Be$_{23}$Si$_{5}$N$_{22}$ [Pm] | derived from r2SCAN and from diffusion Monte Carlo on cohesion (with LDA's fixed nodes) | E$_{coh}$/V (DMC): 0.728 eV/Å³